monoclinic zirconia [P2_1/c, monoclinic], substitutional Al on the Zr site, charge 0, spin 1/2, about C1 symmetry, nucleus: Zr with 7 O at 2.04 to 2.30 Å, 4.77 Å from the atom with the most spin
functional: DD-PBE0 on HSE06 geometries
remark: a lower, rearranged state exists; the isotropic part lacks core polarization
axial ⁹¹Zr hyperfine coupling b (A∥ = a + 2b): -0.53 MHz